Computed values

DFT (r2SCAN) run on orthorhombic Na2SiN2 [Ibam] finished: cohesion energy = 4.03 eV/atom
DFT (r2SCAN) run on rhombohedral LiCa3F6 [R-3m] finished: spectral width of the transparent region above the lowest plasmon frequency = 8.58 eV, hyperbolic bandwidth = 1.17 eV, chroma = 14, perceptual lightness L* = 24, CIELAB red–green component = 2, b* color value (+ yellow, − blue) = -14
Boltzmann equation in PET-MAD, on a structure that the potential relaxed and DFT didn't run on rhombohedral K3RhF6 [R-3], temperature: 300 finished: wave-like tunneling fraction of κL at 300 K from the Boltzmann transport equation with a machine learning potential = 26 %, τ_4ph⁻¹/τ_tot⁻¹ for heat-carrying phonons at T = 300 K (machine-learned potential, Boltzmann equation) = 17 %, phonon mean free path at 50% cumulative lattice thermal conductivity at 300 K (BTE, machine-learning potential) = 13.9 nm
DFT (r2SCAN) run on Sc4H7 [P-43m] finished: magnetic moment per atom = 0.00 μ_B/atom
DFT (r2SCAN) run on marcasite-type OsSb2 finished: r2SCAN BTE coherent share of κ_lat at 300 K = 0.0 %, ratio of the largest to the smallest principal lattice thermal conductivity at 300 K calculated with r2SCAN = 1.1, κ_lat along the lowest-conductivity axis (T = 300 K, r²SCAN) = 24.55 W/(m·K), mean phonon Γ/ω (r2SCAN, 300 K) = 0.3 %, largest eigenvalue of κ_lat (r2SCAN, phonon BTE, T = 300 K) = 26.90 W/(m·K), phonon MFP at 50% of cumulative κL at 300 K from the Boltzmann transport equation with r2SCAN = 62.7 nm
DFT (r2SCAN) run on CrB-type SrSi [Cmcm] finished: spin polarization of the current (negative for minority spin) = 0.0 %
rev-vdW-DF2 run on rhombohedral Bi2InPSe3 [R3m] finished: magnetic moment per atom = 0.00 μ_B/atom
phonons alone in PBEsol, at 300 K, with spin-orbit coupling run on ScMgIr2 [Fm-3m] finished: resistivity due to phonon scattering at 300 K, calculated with spin-orbit interaction = 5.41 μΩ·cm, electronic mean free path ℓ at T = 300 K with spin–orbit interaction = 17.6 nm
DD-r2SCANH with spin-orbit coupling run on monoclinic Rb2TaO3(OH) [Cm] finished: calculated E_gap = 5.18 eV
r2SCAN+rVV10 run on Li6Ba2Au [Cmcm] (remark: the magnetic order is undecided) finished: largest site-resolved magnetic moment = 0.15 μ_B, saturation magnetic polarisation Js = 0.01 T, abs(P(EF)) = 10 %, energy of the lowest non-ferromagnetic order relative to the ferromagnetic state = 39 meV per magnetic atom
hybrid DFT (HSE06) run on MgZn2As2 [P-3m1] finished: calculated E_gap = 0.68 eV
optB86b-vdW run on monoclinic Ta2TcSbS6 [C2/m] finished: calculated E_gap = 0.00 eV
DFT (r2SCAN) run on tetragonal PdPt4InSi [P4/mmm] finished: magnetic moment per atom = 0.00 μ_B/atom
a fit to the RPA's screening (on r2SCAN's bands) run on hexagonal Rb2Te [P6_3/mmc] finished: range-separation parameter of the model dielectric function = 1.11 Å⁻¹
DFT (r2SCAN) run on CuAl2-type Zr2Ni finished: intrinsic resistivity at 300 K = 87.9 μΩ·cm
r2SCAN, of the electrons alone, at long wavelengths run on BaMg2F6 [Fm-3m] finished: optical anisotropy Δn = 0.000, refractive index = 1.453
DFT (r2SCAN) run on triclinic In3Sn4P3Se4 [P1] finished: mass density = 5.41 g/cm^3, ΔE vs. competing phases = 61 meV atom⁻¹, cohesion energy = 3.25 eV/atom
hybrid DFT (HSE06) run on cubic CaSc2O4 [Fd-3m] finished: magnetic moment per atom = 0.00 μ_B/atom
hybrid DFT (HSE06) run on alpha-GeTe finished: calculated smallest valence-to-conduction band separation at the same k-point = 0.96 eV
r2SCAN+rVV10, from the Fermi surface run on K2Ni3As3 [P-6m2] finished: ⟨ωp⟩ = 2.94 eV
HSE06+D3 run on orthorhombic SnS2 [Pmmn] finished: formation energy per atom = -0.44 eV/atom; vs observed: SnS2 (P-3m1): formation enthalpy = -154 kJ/mol (298 K)
an optimally tuned hybrid with spin-orbit coupling run on monoclinic Rb4Na2Zn2O5 [C2/m] finished: calculated E_gap = 4.07 eV
r2SCAN+rVV10 run on BaMg4Si2 [Cmmm] finished: mass density = 2.93 g/cm^3, ΔE vs. competing phases = 33 meV atom⁻¹, cohesion energy = 3.01 eV/atom, electronic density of states at the Fermi level N(EF) = 0.28 per eV per atom
DFT (r2SCAN) run on orthorhombic LiMg4In [Amm2] finished: magnetic moment per atom = 0.00 μ_B/atom